DFT-LDA predicts that GeSi2N4 (space group P21/m) has a theoretical minimum direct band gap of 3.816 eV.
PBE+D3(BJ) gives Sb$_4$S$_5$Se (space group Cm) an average layer spacing d$_{avg}$ of 9.120 Å.
WC predicts that B2 BeCo has a net spin moment of 0.17 μ_B/atom.
BLYP gives the (110) surface plane of MoGeSi (space group I4mm) (d$_{slab}$ = 11.5 Å) an electronic DOS in a window of about ±0.2 eV centered on the Fermi energy of 0.550 states/eV per atom.